In8P5Sb3 [Pm], As substituting for Sb (site 1 of 3), 1 in 6; OFR2 (remark: doubtful: it includes the strain energy of another functional's geometry); ΔE$_{sub}$: -0.51 eV
Mo$_3$NbTi$_2$ [C2], Cr$_\text{Mo}$ (next to 6 Mo, 4 Nb and 4 Ti), 1 in 12; SevenNet-0 (machine-learned potential); ΔE$_{sub}$: 0.58 eV